First-principles data

| compound | case | method | result |
|---|---|---|---|
| SnAsSe3 | sheet, two layers, turned 180°, Se over Se | r2SCAN | density of states within about 0.2 eV of the Fermi energy 0.483 states/eV per atom |
| TaNbCSe2 | sheet, two layers, turned 180°, Se over Nb | r2SCAN+rVV10 | density of states within about 0.2 eV of the Fermi energy 0.222 states/eV per atom |
| Ga2Mn2Se5 | free-standing 2D crystal, untwisted bilayer, Se over a subsurface Se site of the other layer | LDA | density of states within about 0.2 eV of the Fermi energy 0.286 states/eV per atom; highest spin moment of any atom 4.071 μ_B |